Within HSE06, Al₂GaIn₂P₅ in I4̄m2 ([110]–[001] shear strain: +2.25%) is found to have a calculated smallest valence-to-conduction band gap at the same k-point of 2.197 eV.